Relaxed structures from a DFT study of the reaction Cl* → Cl(g) (desorption of a radical) at a surface Ga atom on otherwise clean GaAs(001)-c(4×4)α

They can include metastable forms and reference structures, such as a clean host or a free molecule. Learned potentials proposed many of the starting structures, and made any amorphous part.

A slab (As35ClGa27H12), relaxed in r2SCAN+rVV10 with the first 28 atoms held:
75
Lattice="11.2954 0 0 0 11.2954 0 0 0 25" pbc="T T F"
H 0.589 0.589 6
H 6.237 0.589 6
H 2.235 2.235 6
H 7.882 2.235 6
H 5.058 5.058 6
H 10.706 5.058 6
H 0.589 6.237 6
H 6.237 6.237 6
H 2.235 7.882 6
H 7.882 7.882 6
H 5.058 10.706 6
H 10.706 10.706 6
As 1.412 1.412 6.994
As 7.06 1.412 6.994
As 4.236 4.236 6.994
As 9.883 4.236 6.994
As 1.412 7.06 6.994
As 7.06 7.06 6.994
As 4.236 9.883 6.994
As 9.883 9.883 6.994
Ga 2.824 0 8.406
Ga 8.472 0 8.406
Ga 0 2.824 8.406
Ga 5.648 2.824 8.406
Ga 2.824 5.648 8.406
Ga 8.472 5.648 8.406
Ga 0 8.472 8.406
Ga 5.648 8.472 8.406
As 9.877 1.432 9.806
As 4.233 1.461 9.82
As 1.461 4.233 9.82
As 7.087 4.22 9.817
As 4.22 7.087 9.817
As 9.886 7.102 9.816
As 1.432 9.877 9.806
As 7.102 9.886 9.816
Ga 0.016 0.016 11.22
Ga 5.696 0.05 11.213
Ga 5.599 5.599 11.199
Ga 0.049 5.695 11.213
Ga 2.902 2.902 11.279
Ga 8.536 2.864 11.255
Ga 2.863 8.536 11.255
Ga 8.586 8.586 11.252
As 7.082 7.082 12.449
As 1.45 1.45 12.577
As 9.997 4.242 12.621
As 4.243 9.996 12.621
As 7.119 1.455 12.661
As 1.455 7.118 12.661
As 9.956 9.956 12.746
As 4.259 4.259 12.776
Ga 8.423 5.633 13.835
Ga 5.632 8.423 13.835
Ga 2.808 0.111 14.096
Ga 0.112 2.809 14.097
Ga 8.628 0.21 14.16
Ga 5.663 2.746 14.164
Ga 2.745 5.662 14.165
Ga 0.21 8.628 14.16
As 9.817 7.08 15.258
As 7.08 9.816 15.258
As 7.098 4.352 15.449
As 4.353 7.097 15.449
As 4.217 1.424 15.636
As 1.425 4.217 15.637
As 10.152 1.366 15.684
As 1.366 10.152 15.684
Ga 9.256 3.54 16.124
Ga 3.54 9.255 16.124
Ga 6.379 6.378 16.678
As 10.851 5.368 16.752
As 8.169 8.169 16.765
As 5.367 10.851 16.75
Cl 5.907 5.907 18.747

A slab (As35ClGa27H12, net moment 1 μB), relaxed in r2SCAN+rVV10 with the first 28 atoms held:
75
Lattice="11.2954 0 0 0 11.2954 0 0 0 25" pbc="T T F"
H 0.589 0.589 6
H 6.237 0.589 6
H 2.235 2.235 6
H 7.882 2.235 6
H 5.058 5.058 6
H 10.706 5.058 6
H 0.589 6.237 6
H 6.237 6.237 6
H 2.235 7.882 6
H 7.882 7.882 6
H 5.058 10.706 6
H 10.706 10.706 6
As 1.412 1.412 6.994
As 7.06 1.412 6.994
As 4.236 4.236 6.994
As 9.883 4.236 6.994
As 1.412 7.06 6.994
As 7.06 7.06 6.994
As 4.236 9.883 6.994
As 9.883 9.883 6.994
Ga 2.824 0 8.406
Ga 8.472 0 8.406
Ga 0 2.824 8.406
Ga 5.648 2.824 8.406
Ga 2.824 5.648 8.406
Ga 8.472 5.648 8.406
Ga 0 8.472 8.406
Ga 5.648 8.472 8.406
As 9.876 1.433 9.808
As 4.233 1.462 9.82
As 1.462 4.233 9.82
As 7.088 4.215 9.814
As 4.215 7.088 9.814
As 9.886 7.102 9.816
As 1.433 9.876 9.807
As 7.102 9.886 9.816
Ga 0.019 0.019 11.221
Ga 5.698 0.054 11.214
Ga 5.606 5.606 11.198
Ga 0.054 5.698 11.214
Ga 2.906 2.906 11.28
Ga 8.542 2.868 11.258
Ga 2.868 8.542 11.259
Ga 8.58 8.58 11.253
As 7.08 7.08 12.455
As 1.454 1.454 12.578
As 9.995 4.25 12.62
As 4.25 9.995 12.621
As 7.119 1.463 12.665
As 1.463 7.119 12.665
As 9.954 9.954 12.741
As 4.266 4.266 12.777
Ga 8.434 5.644 13.85
Ga 5.645 8.434 13.85
Ga 2.833 0.132 14.097
Ga 0.132 2.833 14.096
Ga 8.623 0.198 14.157
Ga 5.666 2.752 14.174
Ga 2.752 5.666 14.175
Ga 0.198 8.623 14.157
As 9.819 7.086 15.272
As 7.086 9.819 15.273
As 7.111 4.356 15.459
As 4.357 7.111 15.459
As 4.219 1.441 15.653
As 10.153 1.382 15.658
As 1.441 4.219 15.653
As 1.382 10.153 15.658
Ga 9.29 3.574 16.153
Ga 3.575 9.29 16.153
Ga 6.396 6.395 16.696
As 10.878 5.394 16.781
As 8.185 8.185 16.797
As 5.394 10.878 16.78
Cl 5.902 5.901 18.754
